DFT results

crystal; space group; system; method; work function Φ [eV]
AuCu3-type YSn3; Pm-3m; (111) surface, 8.0 Å film; r2SCAN meta-GGA; 3.95
Ti₄CoCu₃ (100); I4mm, #107; 10.7 Å thick film; optPBE-vdW; 4.37
YFe₄Sn₆ (001); I4̄2m, #121; 4.7 Å thick film; HSE06 hybrid DFT; 4.41
ScAlGe (100); Cmcm, #63; 3.9 Å thick film; r2SCAN meta-GGA; 3.78